DFT results

bare NiSi (010) substrate (Pnma axes, b < a, c), surface Si atom (bonded to 4 Ni and Si, and to Al of the adsorbate; 0.1 Å above the adsorbate-free surface's top heavy atom) beside reacted AlH3(NMe3) (split into C3H11AlN (on Ni and Si) and H (on Si)), coverage 0.89 per nm²
functional: r²SCAN ΔSCF on r²SCAN+rVV10 geometries
remark: its lab check passed, but had no case like this; the thin slab distorts; the surface is metastable, as it has a lower form; other products may be lower
Si 2p3/2 BE (vs. E_F, one-point calibration to experiment): 98.86 eV
Si 2p3/2 binding energy shift relative to the substrate peak: -0.71 eV
Si 2p3/2 initial-state shift vs. the substrate line: -0.62 eV
Si 2p3/2 core-level shift from the substrate line (final-state part only): -0.09 eV

0.25 ML O(hcp)/Ru(0001)-(2×2), Si atom (bonded to N and 3 C; one of 2 alike) of intact adsorbed SiMe3(NHSiMe3), coverage 0.99 per nm²
functional: r²SCAN ΔSCF on r²SCAN+rVV10 geometries
remark: its lab check passed, but had no case like this; the hole is probably overscreened in this small cell
Si 2p3/2 BE (vs. E_F, one-point calibration to experiment): 100.49 eV

bare Si(100), with buckled dimers (p(2×2)), surface Si atom (bonded to 3 Si, and to Cl of the adsorbate; 0.3 Å below the adsorbate-free surface's top heavy atom; one of 2 alike) beside reacted MoOCl4 (split into Cl2MoO (on Si) and 2 × Cl (on Si)), coverage 0.85 per nm²
functional: r²SCAN ΔSCF on r²SCAN+rVV10 geometries
remark: its lab check passed, but had no case like this; other products may be lower
Si 2p3/2 binding energy (referenced to the vacuum level of the adsorbate-free surface, calibrated to one measured line): 105.14 eV
Si 2p3/2 binding energy shift relative to the substrate peak: 0.90 eV
Si 2p3/2 initial-state shift vs. the substrate line: 0.67 eV
Si 2p3/2 core-level shift from the substrate line (final-state part only): 0.23 eV

β-Si₃N₄(0001) termination carrying 6.0 NH₂ + 6.0 NH per nm², surface Si atom (bonded to 3 N, and to C of the adsorbate; 1.4 Å below the adsorbate-free surface's top heavy atom) beside reacted CO (turned into CH2NO (with NH2 from the slab, on Si)), coverage 0.67 per nm²
functional: r²SCAN ΔSCF on r²SCAN+rVV10 geometries
remark: its lab check passed, but had no case like this; other products may be lower
Si 2p3/2 binding energy (referenced to the vacuum level of the adsorbate-free surface, calibrated to one measured line): 104.58 eV
Si 2p3/2 binding energy shift relative to the substrate peak: -0.09 eV
Si 2p3/2 initial-state shift vs. the substrate line: -0.14 eV
Si 2p3/2 core-level shift from the substrate line (final-state part only): 0.05 eV

hydroxylated monoclinic HfO₂(1̄11) surface (2.3 terminal OH/nm², 2.3 bridging OH/nm²), Si atom (in C3H9Si; bonded to 3 C, and to O of the surface) of the adsorbed product of the step O-H* + SiMe3Cl → O-SiMe3* + HCl, coverage 0.76 per nm²
functional: PBEsol ΔSCF on r²SCAN+rVV10 geometries
remark: its lab check passed, but had no case like this; the product may have lower forms
Si 2p3/2 binding energy (referenced to the vacuum level of the adsorbate-free surface, calibrated to one measured line): 105.34 eV

Si-terminated bare CoSi₂(111) surface (outermost trilayer Si-Co-Si), Si atom (in C2H6ClSi; bonded to 2 C and Cl, and to Co of the surface) of reacted SiMe2Cl2 (split into C2H6ClSi (on Co) and Cl (on Co and Si)), coverage 0.91 per nm²
functional: RPBE ΔSCF on r²SCAN+rVV10 geometries
remark: its lab check passed, but had no case like this; other products may be lower
Si 2p3/2 BE (vs. E_F, one-point calibration to experiment): 99.98 eV
Si 2p3/2 binding energy shift relative to the substrate peak: 0.48 eV

clean Rh(111), Si atom (in C6H18N3Si; bonded to 3 N, and to 2 Rh of the surface) of reacted SiH(NMe2)3 (split into C6H18N3Si (on Rh) and H (on Rh)), coverage 1.01 per nm²
functional: r²SCAN ΔSCF on r²SCAN+rVV10 geometries
remark: its lab check passed, but had no case like this; other products may be lower
Si 2p3/2 BE (vs. E_F, one-point calibration to experiment): 100.78 eV

amorphous SiO₂ with 4.1 OH groups/nm², Si atom (bonded to 2 F, and to O of the surface) of intact adsorbed SiF2, coverage 0.69 per nm²
functional: PBEsol ΔSCF on r²SCAN+rVV10 geometries
remark: its lab check passed, but had no case like this; one small patch, and a learned potential made the glass; the surface is metastable, as it has a lower form; at best metastable, as a reacted form is lower
Si 2p3/2 binding energy (referenced to the vacuum level of the adsorbate-free surface, calibrated to one measured line): 107.91 eV
Si 2p3/2 binding energy shift relative to the substrate peak: -0.68 eV

bare α-Al2O3(0001), Si atom (bonded to 3 H and N; one of 2 alike) of intact adsorbed trisilylamine, coverage 0.73 per nm²
functional: r²SCAN ΔSCF on r²SCAN+rVV10 geometries
remark: its lab check passed, but had no case like this; at best metastable, as a reacted form is lower
Si 2p3/2 binding energy (referenced to the vacuum level of the adsorbate-free surface, calibrated to one measured line): 106.32 eV

adsorbate-free (100) surface of Si₀.₅Ge₀.₅ with p(2×2)-ordered tilted dimers, Si atom (in Cl2HSi; bonded to H and 2 Cl, and to Ge of the surface) of reacted SiHCl3 (split into Cl2HSi (on Ge) and Cl (on Si)), coverage 0.82 per nm²
functional: r²SCAN ΔSCF on r²SCAN+rVV10 geometries
remark: its lab check passed, but had no case like this; one random arrangement of the alloy; other products may be lower
Si 2p3/2 binding energy (referenced to the vacuum level of the adsorbate-free surface, calibrated to one measured line): 106.71 eV
Si 2p3/2 binding energy shift relative to the substrate peak: 2.50 eV
Si 2p3/2 initial-state shift vs. the substrate line: 1.50 eV
Si 2p3/2 core-level shift from the substrate line (final-state part only): 1.00 eV

OH- and H-passivated Ge(100)-2×1 (one of each per dimer, OH lining one side of the row and H the other), Si atom (in SiH3; bonded to 3 H, and to O of the surface) of the adsorbed product of the step O-H* + SiH3(NiPr2) → O-SiH3* + HNiPr2, coverage 0.78 per nm²
functional: HSE06 ΔSCF on r²SCAN+rVV10 geometries
remark: its lab check passed, but had no case like this; the product may have lower forms
Si 2p3/2 binding energy (referenced to the vacuum level of the adsorbate-free surface, calibrated to one measured line): 105.70 eV

bare C54-TiSi2(001), surface Si atom (bonded to 2 Si and 2 Ti, and to O of the adsorbate; 0.1 Å below the adsorbate-free surface's top heavy atom) beside reacted O2 (split into 2 × O (on Si and Ti)), coverage 0.64 per nm²
functional: r²SCAN ΔSCF on r²SCAN+rVV10 geometries
remark: its lab check passed, but had no case like this; the thin slab distorts; the surface is metastable, as it has a lower form; other products may be lower
Si 2p3/2 BE (vs. E_F, one-point calibration to experiment): 99.80 eV
Si 2p3/2 binding energy shift relative to the substrate peak: 0.83 eV
Si 2p3/2 initial-state shift vs. the substrate line: 0.80 eV
Si 2p3/2 core-level shift from the substrate line (final-state part only): 0.03 eV

bare Al(111), Si atom (bonded to N and 3 C) of intact adsorbed SiMe3(NMe2), coverage 0.91 per nm²
functional: PBEsol ΔSCF on r²SCAN+rVV10 geometries
remark: its lab check passed, but had no case like this; the hole is probably overscreened in this small cell
Si 2p3/2 BE (vs. E_F, one-point calibration to experiment): 101.84 eV